DFT results

At the r²SCAN+SOC level, neutral V_{Pt} in Pd3Pt3GeSi2 (#143) (27-atom cell, chemical potentials of the pure elements) (remark: doubtful: it includes the strain energy of another functional's geometry) shows a formation enthalpy of 1.33 eV.
According to rev-vdW-DF2, neutral Rh_{i} in Sn3RhIr2Mg3 (#189) (27-atom cell, chemical potentials of the pure elements) (remark: doubtful: it includes the strain energy of another functional's geometry) has a formation enthalpy of 2.23 eV.
According to vdW-DF3-opt2, neutral V_{La} in Ga3La (#194) (Ga-rich environment, 24 atoms per supercell) (remark: doubtful: it includes the strain energy of another functional's geometry) has a formation enthalpy of 1.42 eV.
At the rVV10 level, neutral Te_{Nb} in 2H-NbTe2 (Te-rich environment, 24 atoms per supercell) shows a formation enthalpy of 1.40 eV.
At the HSE06 level, neutral V_{Ta} (11-fold site) in RuTaB (#51) (36-atom cell, chemical potentials of the pure elements) (remark: doubtful: it includes the strain energy of another functional's geometry) shows a formation enthalpy of 3.53 eV.
According to r²SCAN, a neutral Ca vacancy in CaY3Ag4 (P4/mmm) (32-atom cell, from the pure elements) has a formation enthalpy of 2.16 eV.
At the HSE06 level, neutral V_{Tl} (12-fold site) in Tl5Te2Br (#140) (32-atom cell, chemical potentials of the pure elements) (remark: doubtful: it includes the strain energy of another functional's geometry) shows a formation enthalpy of 1.06 eV.
At the PBEsol level, neutral As_{i} in Ga7P3As3Sb (#8) (42-atom cell, chemical potentials of the pure elements) shows a formation enthalpy of 2.53 eV.
At the r²SCAN+rVV10+SOC level, a neutral B interstitial in La3Rh9B2Ge (P-3m1) (30-atom cell, from the pure elements) (remark: doubtful: it includes the strain energy of another functional's geometry) shows a formation enthalpy of 0.29 eV.
According to r²SCAN, neutral V_{Na} in RuLuNaH6 (#216) (36-atom cell, chemical potentials of the pure elements) has a formation enthalpy of 3.74 eV.
According to r²SCAN, neutral V_{Cd} in Ca2CdSbBi (#36) (30-atom cell, chemical potentials of the pure elements) has a formation enthalpy of 1.51 eV.
At the r²SCAN+rVV10 level, neutral V_{Ga} in GaAu2Mn (#225) (32-atom cell, chemical potentials of the pure elements) shows a formation enthalpy of 0.84 eV.